Computed values

compound  space group  theory  cell volume per atom [A^3/atom]
ZnHfN2  #166  r2SCAN meta-GGA  14
Cs8AuTl6In5  #15  r²SCAN+rVV10  43
HgSn2As2  #58  r²SCANh  28
FrH  #194  r2SCAN meta-GGA  42
Be2Al2CSe2S  Pmm2  r2SCAN meta-GGA  16
Zn2Ga2O5  #8  r2SCAN meta-GGA  13
Lu2Be2CoAlO8  #14  r2SCAN meta-GGA  10
CaW6O12  #148  r2SCAN meta-GGA  13
LiNi2H4  #63  r2SCAN meta-GGA  6
TiBr2  #194  r²SCAN+D4  24
HgSe7  #152  r²SCAN+rVV10  27
Cd2In3  #220  r2SCAN meta-GGA  27
LaAu3In2  #194  r2SCAN meta-GGA  23
MgZnBr4  #10  r2SCAN meta-GGA  27
NaCr(SeO3)2  #143  r²SCAN+U  14
SiTe  Pnma  HSE06+D3  25
Tl4In4(BH4)I7  #6  r²SCAN+rVV10  30
Ba4Ni3H12  #229  DFT (PBEsol)  12
Sc7B8O3  #164  r2SCAN meta-GGA  10
NaCuAl2Te4  #82  r2SCAN meta-GGA  31
TlGaAl2As4  #82  r²SCAN+rVV10  24
Hf4NH5  #166  r2SCAN meta-GGA  10
Fe5NbO10  #2  r²SCAN+U  11
Cs2CuTaSe4  Fddd  r2SCAN meta-GGA  34
BaOs2Si2  #139  r2SCAN meta-GGA  20
NaHoF4  #12  r²SCAN0  13
AgRh2Ir3Sb4Se8  #147  r²SCAN+rVV10  20
inverse spinel NiGa2O4  #74  r²SCAN+U  10
Nd2NiPdO5  #10  r2SCAN meta-GGA  13
GdTiMoO6  #11  r²SCAN+U  12
AgGe2P3  #44  r²SCAN+rVV10  21
Co2O3  #60  r2SCAN meta-GGA  8